TiPt8 (space group I4/mmm) / GGA-PBE / K0: 244 GPa